Computed values

| Crystal | Symmetry | Case | Functional | Remark | Calculated energy gap [eV] | experiment |
|---|---|---|---|---|---|---|
| Ca3GeN3 | No. 148 | - | evGW0 | - | 1.63 | - |
| LiThI4 | No. 2 | - | HSE06 hybrid DFT | - | 0.00 | - |
| SrSiAsP | No. 24 | - | HSE06 hybrid DFT | - | 1.63 | - |
| ordered Zr0.5Ti0.5F3 | No. 225 | - | HSE06 hybrid DFT | - | 1.56 | - |
| Tl4TeO5 | P-1 | - | DD-r2SCANH with spin-orbit coupling | - | 2.62 | - |
| CaAlGeH | P3m1 | - | DFT (PBE) | - | 0.45 | - |
| TmMgGa | No. 189 | - | DFT (PBE) | 4f levels left out | 0.00 | - |
| LiSc2TaN4 | No. 139 | spin-paired calculation | r2SCAN meta-GGA | - | 0.00 | - |
| half-Heusler HfPdSn | F-43m | - | HSE06 hybrid DFT | - | 0.57 | - |
| HgIrF6 | No. 148 | - | r2SCAN meta-GGA | - | 0.44 | - |
| KNa(NO3)2 | No. 7 | - | r2SCANh | - | 4.71 | - |
| BaZnO2 | No. 152 | - | r2SCANh | - | 3.70 | - |
| Mo5Re2C5 | P-6m2 | - | r2SCAN meta-GGA | - | 0.00 | - |
| CuAs2O6 | No. 12 | - | r2SCAN meta-GGA | - | 0.85 | - |
| Li3Al2H8(BH4) | No. 4 | - | evGW0 | - | 9.38 | - |
| CsLiPt | No. 129 | - | HSE06 hybrid DFT | - | 1.47 | - |
| KCo2AsTe | I4mm | - | r2SCAN meta-GGA | - | 0.00 | - |
| K3InBr4 | I4/mmm | - | HSE06 hybrid DFT | - | 2.98 | - |
| KPd3Te3 | No. 71 | - | r2SCAN+rVV10 | - | 0.00 | - |
| WF4 | No. 139 | - | r2SCAN+U | - | 2.28 | - |
| Rb2LiGaF6 | P-6m2 | - | r2SCAN meta-GGA | - | 5.18 | - |
| ZnBe2Pt2S5 | Imm2 | - | HSEsol | - | 2.52 | - |
| K3O(N3) | No. 123 | - | r2SCAN+rVV10 | - | 0.70 | - |
| Be3Al4O9 | No. 8 | - | HSE06 hybrid DFT | - | 8.27 | - |
| KNi2F5 | C2/m | - | r2SCAN+rVV10 | - | 3.26 | - |
| TaOCl2 | No. 191 | - | HSE06 hybrid DFT | - | 1.46 | - |
| TlBiS2 | No. 166 | - | HSE06+D3 | - | 0.74 | band gap = 0.4 eV |
| CsRbMoO4 | No. 62 | - | HSE06 hybrid DFT | - | 6.26 | - |
| Zr2IBr2Cl3 | No. 38 | - | HSE06 hybrid DFT | - | 0.96 | - |
| TlAl2TeBr5 | No. 1 | - | HSEsol | - | 4.42 | - |
| Ba2Pd4H | No. 216 | - | r2SCAN meta-GGA | - | 0.00 | - |
| Pt2HfSn | No. 194 | - | r2SCAN meta-GGA | - | 0.00 | - |